First-principles data

According to DFT-PBEsol, Mg9Pt2Sr (I41/amd, No. 141) has a formation energy per atom of -0.36 eV atom⁻¹. According to DFT-HSE06, Cu2PbS4Si (P3221, No. 154) has a calculated smallest direct band-gap energy E_g,dir of 2.50 eV and a calculated electronic band gap E_g with SOC included of 1.42 eV. As measured, Cu2PbS4Si (α, trigonal) has a band gap of 1.69 eV. According to DFT-HSE06, O12P2SScTa (Cc, No. 9) has a calculated energy gap of 4.93 eV. According to DFT-r2SCAN, B6Nb4Ta (Amm2, No. 38) has a magnetization M of 0.00 μB per atom. According to DFT-r2SCAN, ordered InTe0.5Se0.5 (R3m, No. 160) has an electronic contribution to the dielectric constant from r2SCAN of 7.50. According to r²SCAN, against HSE06's band edges, the aluminum interstitial (Al_i) in O3ScY (Ibca, No. 73) has an acceptor charge transition level referenced to the VBM of 4.91 eV and an energy separation between the deepest defect level and the nearest band edge of 1.55 eV. According to r²SCAN with the RPA's correction, a neutral Te vacancy in SbSiTe3 (R-3) has a RPA-corrected tellurium vacancy formation energy of 1.74 eV. According to r²SCAN+rVV10, Bi7Sb24Se48Tc (P1, No. 1) has a formation energy per atom of -0.28 eV atom⁻¹.